First-principles data

Formula; Symmetry; Case; Functional; Volume per atom [Å3/atom]
CaIn2PbI6; R3; -; r2SCAN; 45.2
TiWRhGa; Imm2; -; MACE-MPA-0 (machine-learned potential); 14.8
Ti₂Se₃; R3̄c; +0.5% biaxial strain in the (0001) plane; OFR2; 20.2
Al₂BP₂As; I4̄m2; -2.4% biaxial strain in the (001) plane; LDA; 17.1
ScAsTe; P4/nmm; -; PBEsol; 21.4
Pb₅SnTe₆; C2/m; +0.75% biaxial strain in the (100) plane; PET-MAD-S 1.6 (machine-learned potential); 34.9
ordered Mg₀.₇₅Cd₀.₂₅S; Cmmm; -; r2SCAN-L; 18.1
LaNiZnGe; R3m; -; r2SCAN+rVV10; 19.4